Formula	Space group	Method	Remark	Energy of mixing ΔE_mix (reference states: K2BrClF2 and K2IClF2, both in space group I4mm) [meV per atom]
K4IBrCl2F4	Amm2	r2SCAN-L	doubtful: it includes the strain energy of another functional's geometry	-0.670